Simulation summary

1. CuMg2GaS4 (space group Pmn21, no. 31): HSE calculated band gap 3.0 eV